Calculated properties

Pb7 S3 Se3 Te1 in #1, substitutional gallium on the lead site (site 2 of 7), substitution level 1/14 by r2SCAN+SOC (remark: doubtful: it includes the strain energy of another functional's geometry) → substitution energy 0.51 eV
3R-MoS2 in #160, substitutional bismuth on the molybdenum site, substitution level 1/12 by PET-OMat-S+D3(BJ) (machine-learned potential) → substitution energy 5.48 eV
Al4 As1 N2 P1 in #156, substitutional silicon on the arsenic site, substitution level 1/4 by hybrid DFT (HSE06) (remark: doubtful: it includes the strain energy of another functional's geometry) → substitution energy 1.61 eV
Hf1 N6 Ti4 Zr1 in #156, substitutional fluorine on the nitrogen site (site 2 of 6), substitution level 1/24 by r2SCAN+D3(BJ) → substitution energy 0.65 eV
Be2SeTe in I-42d, Bi substituting for Te, 1 in 16 by PET-OMat-S (machine-learned potential) → substitution energy 2.31 eV
Al in I4/mmm, In substituting for Al, 1 in 36 by DFT (r2SCAN) → substitution energy 0.84 eV
Mg1 Sc2 Zr1 in #123, substitutional tungsten on the zirconium site, substitution level 1/8 by DFT (r2SCAN) → substitution energy 1.12 eV
CrPO5 in Cc, W substituting for Cr, 1 in 4 by r2SCAN+rVV10 (remark: doubtful: it includes the strain energy of another functional's geometry) → substitution energy -2.25 eV
La1 Mg2 in #194, substitutional lead on the magnesium site (site 1 of 2), substitution level 1/24 by hybrid DFT (HSE06) → substitution energy -1.09 eV
stannite Cu2ZnGeSe4 in #121, substitutional gallium on the copper site, substitution level 1/8 by DFT (LDA) (remark: doubtful: it includes the strain energy of another functional's geometry) → substitution energy 0.56 eV
hexagonal ZrO, substitutional lutetium on the zirconium site (6-fold site), substitution level 1/18 by DFT (r2SCAN) → substitution energy -0.42 eV
Cu1 Hf2 La1 N4 in #63, substitutional arsenic on the nitrogen site (next to 4 Hf), substitution level 1/16 by SevenNet-0+D3(BJ) (machine-learned potential) → substitution energy 3.12 eV
Hf1 Ir9 Sc2 in #123, substitutional copper on the iridium site (site 1 of 4), substitution level 1/18 by DFT (r2SCAN) → substitution energy 0.66 eV
In7P6As in Imm2, S substituting for P (site 3 of 3), 1 in 12 by DFT-PBEsol (remark: doubtful) → substitution energy -0.01 eV
tetragonal AgGaS2, substitutional mercury on the silver site, substitution level 1/8 by BEEF-vdW (remark: doubtful: it includes the strain energy of another functional's geometry) → substitution energy 1.28 eV
Al1 As3 In5 Sb3 in #6, substitutional cadmium on the indium site (site 4 of 5), substitution level 1/10 by DFT (r2SCAN) → substitution energy 0.73 eV